Simulation summary

According to hybrid DFT (HSE06), PbHg₂ZnTe₄ (lead mercury zinc telluride) (space group P4̄m2, #115) has a ρ_calc of 6.741 g/cm^3, an average nearest-neighbor distance ⟨dNN⟩ of 2.827 angstrom, a lattice parameter along the a axis of 4.616 angstrom, a length of lattice vector c of 13.69 angstrom and a Pb-site bond length averaged over the 4 nearest neighbours of 3.132 angstrom.

According to DFT (r2SCAN), ordered Ge₀.₂₅Sn₀.₇₅ (space group Pmmn, #59) has a ρ_calc of 5.564 g/cm^3, an average nearest-neighbor distance ⟨dNN⟩ of 2.664 angstrom, a lattice parameter along the a axis of 4.483 angstrom, a b-axis length of 8.978 angstrom, a length of lattice vector c of 6.358 angstrom and a Sn-site bond length averaged over the 4 nearest neighbours of 2.776 angstrom.

According to DFT-PBEsol, NaLi2LuP2 (space group P-3m1) has a ρ_calc of 4.503 g/cm^3, an average nearest-neighbor distance ⟨dNN⟩ of 2.549 angstrom, a lattice parameter along the a axis of 4.104 angstrom, a length of lattice vector c of 6.920 angstrom and a Lu-site bond length averaged over the 6 nearest neighbours of 2.841 angstrom.

According to DFT (r2SCAN), intermetallic YGa₂ (space group I4₁/amd, #141) has a ρ_calc of 6.061 g/cm^3, an average nearest-neighbor distance ⟨dNN⟩ of 2.662 angstrom, a lattice parameter along the a axis of 4.146 angstrom, a length of lattice vector c of 14.56 angstrom and a Ga-site bond length averaged over the 3 nearest neighbours of 2.410 angstrom.

At the rev-vdW-DF2 level, MnTe₂ (manganese ditelluride) (space group C2/m, #12) shows a ρ_calc of 6.848 g/cm^3, an average nearest-neighbor distance ⟨dNN⟩ of 2.671 angstrom, a lattice parameter along the a axis of 6.588 angstrom, a b-axis length of 3.805 angstrom, a length of lattice vector c of 6.000 angstrom and a β (conventional cell) of 90.05 deg. In the lab, MnTe2 (Pa-3) shows a density of 6.15 g/cm³ (from lattice constant).

At the DFT (r2SCAN) level, Sn3Zn3Se5Te (space group P4mm) shows a ρ_calc of 6.103 g/cm^3, an average nearest-neighbor distance ⟨dNN⟩ of 2.676 angstrom, a lattice parameter along the a axis of 4.107 angstrom, a length of lattice vector c of 17.34 angstrom and a Zn-site bond length averaged over the 6 nearest neighbours of 2.849 angstrom.

According to DFT (r2SCAN), Co₈Fe₄AlSi₃ (cobalt iron aluminum silicide) (space group Pm3̄m, #221) has a ρ_calc of 7.566 g/cm^3, an average nearest-neighbor distance ⟨dNN⟩ of 2.416 angstrom, a lattice parameter along the a axis of 5.614 angstrom and an Al-site bond length averaged over the 8 nearest neighbours of 2.460 angstrom.

According to DFT (r2SCAN), ordered ScTe₀.₅S₀.₅ (space group P4/mmm, #123) has a ρ_calc of 4.712 g/cm^3, an average nearest-neighbor distance ⟨dNN⟩ of 2.800 angstrom, a lattice parameter along the a axis of 3.963 angstrom, a length of lattice vector c of 5.599 angstrom and a S-site bond length averaged over the 6 nearest neighbours of 2.802 angstrom.